Simulation summary

Q: What does SevenNet-l3i5 (machine-learned potential) give for MgZn2S3 (I-4m2)?
A: The formation energy is -1.0 eV per atom.